Computed values

* H-decorated V_O near the interface between Al2O3 and GaN(0001), 4.8 Å into the amorphous Al2O3 from interface 1, the Ga face, (0001), of GaN against Al2O3: r2SCAN (remark: one site in one model; includes a wider rearrangement of the stack; the defect moves or rebonds away from this site; a lower structure may be missing; the passivant doesn't stay bonded at the defect; not checked against measurements) E_bind(H) (relative to the isolated atom, εF at the VBM of GaN, positive if exothermic) 3.07 eV, binding energy relative to an isolated H atom with the Fermi level at midgap of GaN (positive = bound) 1.89 eV
* pristine bixbyite-type Y2O3(111), C atom (in CH3O; bonded to 3 H and O) of reacted MeOH (split into CH3O (on Y) and H (on O)), coverage 0.52 per nm²: PBEsol ΔSCF on r2SCAN+rVV10 geometries (remark: not checked against measurements; other products may be lower) C 1s XPS chemical shift from C bound to 3 H and one O in gaseous methanol -1.28 eV
* hexagonal lanthanum oxide (P-3m1), La-site Co, charge -2, spin 1, about C1 symmetry, nucleus: O with 1 Co at 1.91 Å and 3 La at 2.39 to 2.43 Å, 1.91 Å from the atom with the most spin, mean of 2 alike: HSE06 isotropic part of the ¹⁷O hyperfine tensor -1.63 MHz, ¹⁷O dipolar hyperfine coupling T (A∥ = a_iso + 2T) -1.90 MHz, ¹⁷O quadrupole coupling constant -2.24 MHz, asymmetry parameter η 0.52, spin density integrated over the atom's Voronoi cell 0.019 electrons, integrated p spin density inside the atomic PAW sphere 0.012 electrons
* gas-phase addition of HF to RuO4 to form RuO3(OH)F: PW6B95-D3(BJ)//ωB97X-D3(BJ) (remark: not checked against measurements; a species has a lower, rearranged form) enthalpy change from reactants to products at 298 K 86.5 kJ mol⁻¹
* regular Si-Si bond near the interface of SiO2 on Si(001) after nitridation of the SiO2, with 2 Cl atoms added, 1.2 Å into the Si from interface 1: HISS (remark: one site in one model; includes a wider rearrangement of the stack; the defect moves or rebonds away from this site; the same calculation in HSE06 missed its lab check) energy of the +2/0 charge transition level above the valence-band maximum of silicon 0.14 eV
* am-InGaZnO4, O atom (bonded to 3 In and 1 Zn; 3.41 Å from the defect) at an O vacancy with one H 2.1 Å away (charge -1; as H on metal; the missing O was bonded to 1 Ga and 2 Zn; the metals nearest to the vacant site are Zn at 1.4 Å, Ga at 1.6 Å, Zn at 2.8 Å, Zn at 3.4 Å and Zn at 3.6 Å): r2SCAN (remark: such values missed their lab check; a learned potential made the glass; metals trap two of the electrons, and in HSE06 such forms are almost never as stable as charge +1) C_Q (e²qQ/h) of ¹⁷O 2.31 MHz, electric field gradient asymmetry parameter 0.19
* H-covered Ge(110), neutral S atom on Ge's site, 1.36 nm² cell: rev-vdW-DF2//r2SCAN+rVV10 (remark: r2SCAN+rVV10 missed its lab check; includes a rearrangement of the surface) segregation energy from the sixth atomic layer to the top atomic layer, negative if favourable -0.86 eV, total-energy difference E_2nd layer − E_6th layer -0.50 eV, segregation energy, 6th atomic layer → 3rd atomic layer (negative = favourable) -0.12 eV
* amorphous indium gallium zinc oxide with an atomic ratio of In:Ga:Zn = 2:3:1, O atom (bonded to 1 In, 1 Ga and 1 Zn; 2.01 Å from the defect) at an O vacancy (charge +2; the missing O was bonded to 3 In; nearest metals In at 2.2 Å, In at 2.4 Å, In at 2.7 Å, Ga at 2.8 Å and Zn at 3.3 Å): r2SCAN (remark: not checked against measurements; a learned potential made the glass; without the cell's charged background, about 0.2 eV higher per unit of positive charge; with the core hole its sign may differ) initial-state O 1s binding energy relative to the average for oxygen in the defect-free film -0.48 eV, O 1s BE shift (initial state only, same atom, defective minus pristine) 0.18 eV
* O vacancy with 2 N in place of 2 O beside it near the interface of amorphous SiO2 on β-Ga2O3(-201), 1.0 Å into the β-Ga2O3 from interface 1: HSE06 (remark: one site in one model; involves a charge at which two N have bonded as N2 or its anion) net spin magnetic moment in charge state +4 0.00 μB
* SiF3–NHSi(CH3)3 + H3O⁺(aq) (Si–N acid hydrolysis, SiCN cluster model), 3 further explicit waters, etchant at 1 mol/L, associative path: PBE0-D3(BJ)/SMD//B3LYP-D4 (remark: this method missed its lab check; probably too high, as the hydronium must stay beside the bond) Gibbs free energy of the reactant complex relative to the separated reactants at 25 °C 30.1 kJ mol⁻¹, ΔG(INT1, adduct) at 25 °C relative to separated reactants 52.0 kJ mol⁻¹, ΔG(separated reactants → adduct Int2) at 25 °C 6.4 kJ mol⁻¹, Gibbs free energy of TS3 (H transfer) relative to the separated reactants at 25 °C 10.7 kJ mol⁻¹, ΔG(separated reactants → adduct IM3) at 25 °C -5.1 kJ mol⁻¹, Gibbs energy ΔG of the fourth TS (silicon–nitrogen bond cleavage and hydrogen transfer) relative to the separate reactants at 25 °C 37.9 kJ mol⁻¹
* C2H4 adsorbed on the clean Al(111) surface, coverage 0.91 per nm², intact: r2SCAN+rVV10 Φ(with adsorbate) − Φ(without adsorbate) -0.02 eV
* amorphous In-Ga-Zn oxide (In:Ga:Zn = 2:1:1), O atom (neighbours Zn at 1.95 Å (which has 4 O), In at 2.16 Å (6 O), In at 2.18 Å (6 O), In at 2.24 Å (5 O)), defect-free, quenched sample 6, 1 eV broadening, energy scale calibrated to ZnO's measured peak: r2SCAN with a full core hole (remark: not checked against measurements; a learned potential made the glass) σ_peak (O K-edge absorption, 1st of 4 peaks) 0.92 Mb, X-ray absorption cross-section σ at the 2nd of 4 O K-edge peaks 0.84 Mb, absolute height of the 3rd of 4 oxygen K-edge absorption peaks 0.69 Mb, cross section at the 4th of 4 maxima in the O K-edge XANES 0.35 Mb